Computed values

formula	system	method	remark	result
the aqueous cleavage of the Si-H bond of SiH(SiH3)2-H (a cluster model of silicon) by HF2⁻ with NH4⁺	3 further explicit waters, etchant at 1 mol/L, its parts already together, associative path	DLPNO-CCSD(T)/CBS//B3LYP-D4 plus ωB97M-V/SMD solvation	this method missed its lab check; the change with temperature is unreliable	log10(k_Eyring/s⁻¹) per bond at 80 °C with 1 mol/L pre-associated etchant -2.5
aqueous oxidation of the Si-Si bond of SiH3-SiH3 (a cluster model of silicon) by H2SO5	1 mol dm⁻³ preassociated etchant, 3 further water molecules treated explicitly, oxidation in one elementary step	LC-ωPBE-D3(BJ)/SMD//B3LYP-D4	this method missed its lab check; the change with temperature is unreliable	log10(k_Eyring/s⁻¹) per bond at 80 °C with 1 mol/L pre-associated etchant -11.1; log10(k_Eyring/s⁻¹) per bond at 130 °C with 1 mol/L pre-associated etchant -9.1
the aqueous cleavage of the V-O bond of VO(OH)2-OVO(OH)2 (a cluster model of V2O5) by HF2⁻	3 further explicit waters, etchant at 1 mol/L, a path on which the metal first binds the new group	ωB97M-V/C-PCM//B3LYP-D4	this method missed its lab check; the change with temperature is unreliable; the metal has fewer neighbors than in many solids, so may react far more easily than its film; the metal may hold too few waters; ωB97M-V's barriers on metals are below measured ones; forms with a further bridge, which can be much lower, were left out	log10 of the reaction rate per bond in 1/s from the Eyring equation at 80 °C with 1 M etchant 3.2
solution-phase Si-Si bond oxidation of SiH2(OH)-SiF3 (Si cluster model, oxidizer: H2O2, solvent: water)	with 3 extra water molecules treated explicitly, 1 mol L⁻¹ etchant, oxidation via a multistep mechanism	PBE0-D3(BJ)/SMD//B3LYP-D4	this method missed its lab check; the change with temperature is unreliable	log10 of the reaction rate per bond in 1/s from the Eyring equation at 80 °C with 1 M etchant 5.8